When Al2Ni5Cu [I4/mmm, #139] is calculated with r2SCAN, the mean atomic volume is 11 Å^3/atom. When ScCu3P2 [P-3m1] (on the lattice of YCu3P2) is calculated with PBEsol, the second-order elastic constant C33 is 111.5 GPa, the second-order elastic constant C44 is 26.53 GPa, the Voigt-Reuss-Hill Poisson ratio ν_VRH is 0.400, the aggregate compressional wave velocity VP is 4.680 km s⁻¹, the transverse sound velocity vt of the polycrystalline aggregate is 1.909 km s⁻¹ and the elastic Debye temperature θD is 264.2 K.